Q: What does ωB97M-V//ωB97X-D3(BJ) give for the gas-phase insertion RuCl4 + SiH2 → Ru(SiH2Cl)Cl3 (remark: this method missed its lab check on transition metals' reaction enthalpies; a ground state's spin is unsure)?
A: The 298 K reaction enthalpy is -367.1 kJ mol⁻¹, the Gibbs free energy of the products relative to the reactants at 100 °C and 1 bar is -315.9 kJ mol⁻¹, the Gibbs free energy of the products relative to the reactants at 200 °C and 1 bar is -301.9 kJ mol⁻¹, the Gibbs free energy of the products relative to the reactants at 300 °C and 1 bar is -287.9 kJ mol⁻¹ and the Gibbs free energy of the products relative to the reactants at 400 °C and 1 bar is -274.0 kJ mol⁻¹.

Task: estimate the PBEsol result for wurtzite AlN with Mg on 16.7% of the cation sites and Si on 16.7% of the cation sites ((0001) film at -1% biaxial strain, one quasi-random Al32Mg8Si8N48 cell, uniform polarization reversal through the layered hexagonal structure) (remark: the same calculation in r2SCAN+rVV10 missed its lab check; real films switch at far lower fields).
Answer: theoretical intrinsic coercivity from the steepest slope of the polarization-reversal path, forward 39.6 MV/cm and intrinsic coercive field from the maximum slope of the switching path, backward 39.9 MV/cm

Q: What does r2SCAN with semicore states give for an O atom (bonded to 3 In and 1 Zn at 2.09 to 2.38 Å) in amorphous InZnO_x (In/Zn = 2/1) (defect-free, melt-quenched sample 7) (remark: such values missed their lab check; a learned potential made the glass)?
A: The oxygen-17 quadrupolar coupling C_Q is 3.82 MHz.

Q: What does RPBE on r2SCAN geometries give for the Cr_i defect in TiSi (space group Pnma, orthorhombic) (remark: not checked against measurements)?
A: The E_sol(Cr) vs. bulk Cr is 3.82 eV.

Task: estimate the r2SCAN result for Sr_Hf-N_O in ferroelectric orthorhombic HfO2 (minimum-energy configuration at every charge state) (remark: not checked against measurements).
Answer: (-/0) level relative to the valence band maximum 1.42 eV, d(E_T − E_V)/dp, 0/-1 level -14 meV/GPa and rate of change with pressure of E_C − E_T for the (0/-1) level 25 meV/GPa

Q: What does ωB97M-V/C-PCM//B3LYP-D4 give for Ge-H bond oxidation by H2O2 with HF in aqueous solution, Ge(GeH3)3-H cluster model of germanium (microsolvated by 3 additional waters, 1 M etchant with its components preassociated, oxidation in a single step) (remark: this method missed its lab check)?
A: The ΔG_RC relative to isolated reactants (T = 25 °C) is 46.2 kJ mol⁻¹ and the Gibbs energy ΔG of the post-reactive complex relative to the reactants at infinite separation (25 °C) is -328.8 kJ mol⁻¹.

Task: estimate the r2SCAN result for Sc on Si's site next to vanadium (V, which isn't a vacancy) on Si's site in 4H-SiC (space group P63mc) (in its lowest form at each charge) (remark: not checked against measurements).
Answer: lowest principal value of the force dipole tensor at defect charge q = 0 (positive when it dilates the crystal) 10.2 eV, middle principal value of the elastic dipole tensor P_ij at q = 0 (positive = expands the crystal) 18.5 eV and highest principal component of the elastic dipole tensor, P_max (charge state 0, positive for expansion of the host) 20.3 eV

Q: What does PBEsol give for Ni (space group Fm-3m) (in tension along [111], other stresses relaxed)?
A: The minimum eigenvalue of the acoustic tensor at 12.5% tensile strain is 6.1 GPa.